First-principles data

Within rev-vdW-DF2, ordered Sn0.25Ge0.75Se (space group Pm) (ε_[010] = -3.6%, uniaxial) (remark: doubtful: the result may have an error that comes from the set-up or the analysis) is found to have an electron effective mass m* of 0.47 mₑ.
ordered Ba0.5Sr0.5HfO3 (space group P4/mmm) (under +6.75% shear between [001] and [110]) was studied in r2SCAN meta-GGA (remark: doubtful: the result may have an error that comes from the set-up or the analysis), where its electron effective mass m* equals 0.47 mₑ.